DFT results

ZnYPd$_{2}$ (space group P4/mmm); HSEsol (remark: without LO-TO splitting); top zone-centre optical mode: 223 cm^-1
NaLiMgSe$_{2}$ (space group I-4m2); MACE-MPA-0+D3(BJ) (machine-learned potential) (remark: without LO-TO splitting); top zone-centre optical mode: 391 cm^-1
Fr2AgGaF6 (space group Fm-3m), (111)-plane biaxial strain: -0.75%; GGA-PBEsol (remark: without LO-TO splitting); top zone-centre optical mode: 485 cm^-1
In$_{3}$Al$_{2}$P$_{3}$As$_{2}$ (space group Imm2), (001)-plane biaxial strain: +2%; GFN1-xTB (tight binding) (remark: without LO-TO splitting); top zone-centre optical mode: 383 cm^-1
SrCaNI (space group P-3m1); r²SCAN (remark: without LO-TO splitting); top zone-centre optical mode: 444 cm^-1
Ti2Te (space group P63/mmc); r²SCAN (remark: without LO-TO splitting); top zone-centre optical mode: 321 cm^-1
CaTlO$_{6}$I (space group P312); r2SCAN+D3(BJ)-ATM (remark: without LO-TO splitting); top zone-centre optical mode: 696 cm^-1
Sn$_{2}$STe$_{3}$ (space group Cm); r2SCAN+D3(BJ) (remark: without LO-TO splitting); top zone-centre optical mode: 341 cm^-1
Zr5Zn (space group P-62m), +2.25% shear strain between [1-100] and [11-20]; r²SCAN (remark: without LO-TO splitting); top zone-centre optical mode: 198 cm^-1
InGa$_{7}$Se$_{6}$S$_{2}$ (space group P3m1), under 1 GPa; PET-OMAD-S+D3(BJ) (machine-learned potential) (remark: without LO-TO splitting); top zone-centre optical mode: 331 cm^-1
CuSnF6 (space group P-1); MACE-MPA-0 (machine-learned potential) (remark: doubtful; without LO-TO splitting); top zone-centre optical mode: 524 cm^-1
cadmium cyanamide (space group R-3m), (0001)-plane biaxial strain: -0.5%; GGA-PBEsol (remark: without LO-TO splitting); top zone-centre optical mode: 2022 cm^-1
Fe2Ni2Ga (space group R-3m); SevenNet-0 (machine-learned potential) (remark: without LO-TO splitting); top zone-centre optical mode: 226 cm^-1
Ba$_{10}$MgCd (space group I4/mmm); GGA-PBEsol (remark: without LO-TO splitting); top zone-centre optical mode: 155 cm^-1
titanium monotelluride (space group I4$_{1}$md), lattice fixed to that of HfTe; GGA-PBEsol (remark: without LO-TO splitting); top zone-centre optical mode: 209 cm^-1
SiSn (space group Pnnm); PET-OMAD-S (machine-learned potential) (remark: without LO-TO splitting); top zone-centre optical mode: 438 cm^-1
CuGaSSe (space group I2$_{1}$2$_{1}$2$_{1}$); r²SCAN (remark: without LO-TO splitting); top zone-centre optical mode: 333 cm^-1
Rb4OSe (space group P4/mmm); r²SCAN (remark: without LO-TO splitting); top zone-centre optical mode: 197 cm^-1
Hf$_{2}$WN$_{3}$ (space group Immm), lattice fixed to that of Hf$_{2}$CrN$_{3}$; GGA-PBEsol (remark: without LO-TO splitting); top zone-centre optical mode: 586 cm^-1
lithium indium telluride (space group P-3m1), uniaxial strain ∥ [11-20]: +1.5%; LDA (remark: without LO-TO splitting); top zone-centre optical mode: 258 cm^-1
VNi$_{5}$ (space group Cmmm); r²SCAN (remark: without LO-TO splitting); top zone-centre optical mode: 288 cm^-1
HfMnAu$_{4}$ (space group C2/m), +3% shear deformation between [010] and [100]; PET-OMat-S (machine-learned potential) (remark: without LO-TO splitting); top zone-centre optical mode: 181 cm^-1
PdCuO$_{2}$ (space group R-3m); HSE (remark: without LO-TO splitting); top zone-centre optical mode: 606 cm^-1
Hg2SeTe (space group R3m), +4.5% biaxial strain in the (11-20) plane, other dimensions held; Stillinger-Weber (force field) (remark: without LO-TO splitting); top zone-centre optical mode: 190 cm^-1